Simulation summary

orthorhombic lanthanum nickel germanide (LaNiGe2) [Pnma, #62] by LDA => density of electronic states g(E) within roughly 0.4 eV on either side of the Fermi level 0.415 states/eV per atom
tetragonal TaAu2Cu intermetallic [P4/mmm, #123], neutral O interstitial defect (O_i), 32-atom cell by r2SCAN+rVV10 => density of electronic states g(E) within roughly 0.4 eV on either side of the Fermi level 0.528 states/eV per atom
tetragonal BaMg2InGa intermetallic [I4mm, #107], neutral Mg-site vacancy (V_Mg), 25-atom cell by HSE06 => density of electronic states g(E) within roughly 0.4 eV on either side of the Fermi level 0.485 states/eV per atom
L10 TaIr, Nb replacing Ta (Nb_Ta), 25% Nb by r²SCAN => density of electronic states g(E) within roughly 0.4 eV on either side of the Fermi level 0.733 states/eV per atom
NbMoS2Se2 [Imm2], I substituting for S (next to 3 Nb), 12.5% I by HSE06 => density of electronic states g(E) within roughly 0.4 eV on either side of the Fermi level 0.192 states/eV per atom
Ta2WMoS8 [P3m1], Se substituting for S (site 6 of 8), 1 in 32 by optB88-vdW => density of electronic states g(E) within roughly 0.4 eV on either side of the Fermi level 0.333 states/eV per atom
Li2ScMnS4 [P2/m], Ti substituting for Sc, 1 in 4 by HSE12s => density of electronic states g(E) within roughly 0.4 eV on either side of the Fermi level 0.127 states/eV per atom, DOS spin polarization near EF 99.64 %, net spin magnetic moment per cell 17 μ_B, largest local spin magnetic moment μ_spin 4.351 μ_B
CaCuO2 [P4/mmm], Sn substituting for Cu, 8.33% Sn by GGA-PBEsol => density of electronic states g(E) within roughly 0.4 eV on either side of the Fermi level 0.146 states/eV per atom